Computed values

MS-PBEl gives Pb$_3$S$_2$Br$_2$ (C2/m, No. 12) a hole mass (harmonic mean over directions) of 0.368 m_e. PBEsol predicts that the (111) surface of Ti6CSb2 (Fm-3m) (9.6 Å film) has a calculated band gap of 0.00 eV.